Calculated properties

r2SCAN gives Sr2Sc2O5 in Pbam a m*_DOS,e of 0.98 m₀, a hole density-of-states effective mass of 6.55 m₀, a minimum interband spacing to the next-higher band over near-edge electron states of 0.45 eV, a minimum directional electron effective mass of 0.78 m₀, a maximum directional electron effective mass of 1.17 m₀ and a splitting between the spin-up and spin-down conduction band minima of 0.00 eV.

r2SCAN+rVV10 predicts that the (01-11) surface of ScTi2N2 in P-3m1 has an E_surf of 1.97 J/m^2.

r2SCAN predicts that UO3 in Pm-3m has a theoretical density of 6.69 g/cm³, a decomposition energy (negative if stable) of 15 meV/atom and an atomization energy per atom of 6.72 eV/atom. In experiments on UO3 (Pm-3m), the density is 6.69 g/cm³ (δ, cubic).

the study of a defect (r2SCAN, against HSE06's band edges) gives Li at an interstitial site in BiTaO4 in P-1 a formation energy of the defect with the Fermi level at mid-gap, under growth conditions that favour it of 0.64 eV and a ΔEf of the interstitial (EF at mid-gap, μ of the pure element) of -1.89 eV.

a fit to the RPA's screening (on r2SCAN's bands) gives AgAl3As2Se2 in P-4m2 a range-separation parameter of 1.19 Å⁻¹.

HSE06 gives MgCd2ZnTe4 in I-4 an average volume per atom of 33.4 Å3/atom.

r2SCAN predicts that AcMg4Ga2 in Cmmm has a bulk modulus B of 50 GPa.

r2SCAN gives HfZr3O8 in P1 a theoretical density of 6.84 g/cm³, a decomposition energy (negative if stable) of 0 meV/atom and an atomization energy per atom of 7.60 eV/atom.